Ir(111), with a quarter layer of O in fcc hollows (2×2), surface Ir atom (bonded to 9 Ir, and to C of the adsorbate; 1.1 Å below the adsorbate-free surface's top heavy atom) beside reacted CF (split into CO (with O from the slab, on Ir) and F (on Ir)), coverage 0.98 per nm² by PBEsol ΔSCF on r2SCAN+rVV10 geometries (remark: its lab check passed, but had no case like this; other products may be lower) => EB(Ir 4f7/2) (EF = 0, calibrated to one experimental line) 60.87 eV, Ir 4f7/2 chemical shift referenced to the substrate's own Ir 4f7/2 line 0.06 eV